Computed values

RhRb$_2$Cl$_4$F in P4/mmm; DFT-HSE06; calculated E$_g$^dir: 2.32 eV
Ag$_3$CsSe$_2$ in C2/m; r2SCAN+rVV10; m*$_{DOS}$,e: 0.19 m_0; m*$_e$ along the lightest axis: 0.21 m_0; m*$_e$ along the heaviest axis: 0.22 m_0; CB to CB+1 separation ΔE at the CBM k-point: 1.31 eV; hole density-of-states effective mass: 2.12 m_0; hole effective mass in the lightest direction: 0.25 m_0
PdMgY in P$\bar{6}$2m; DFT-r2SCAN; resistivity ρ at 300 K: 58.0 μΩ·cm
LiSbS2 in C2/m; r2SCAN+rVV10; frequency of the softest optical mode at the Brillouin-zone center: 43 cm^-1; highest zone-centre vibrational frequency including the LO shift: 449 cm^-1
SnNaCl$_3$ in Pnma; DD-r2SCANH with spin-orbit coupling; calculated bandgap: 5.31 eV
ZrMg$_3$N$_2$ in P$\bar{3}$m1; phonons alone in r2SCAN, at 300 K; electronic mean free path ℓ at T = 300 K calculated with r²SCAN: 17.0 nm
CdCl$_2$ in R$\bar{3}$m; r2SCAN+rVV10; conduction-band effective mass: 0.39 m_0
WYSrNaO$_6$ in F$\bar{4}$3m; DFT-r2SCAN; largest principal effective mass of holes: 2.34 m_0; separation ΔE between the top valence band and the next lower band at the hole band edge: 0.00 eV; smallest vertical gap to the next band up among states near the conduction band edge: 0.00 eV; minimum splitting between the top two valence bands near the VBM: 0.00 eV
Pb$_3$IBrF$_4$ in I4mm; r2SCAN+rVV10; V/N: 21.7 Å³/atom
Cr$_3$ScSe$_4$S$_2$ in C2/m; r2SCAN+rVV10; formation energy: -1.13 eV per atom
Hf$_2$BN in R$\bar{3}$m; DFT-r2SCAN; V/N: 12.7 Å³/atom
BaB2S4 in I422; DFT-r2SCAN; Debye velocity v$_D$: 2.89 km s⁻¹; highest acoustic velocity v$_{max}$ over all propagation directions: 6.92 km s⁻¹; minimum acoustic velocity v$_{min}$ over all propagation directions: 2.09 km s⁻¹; Z$_{ac}$ (polycrystalline): 15.4 MRayl; κ$_{min}$ (Cahill, 300 K): 0.68 W/m·K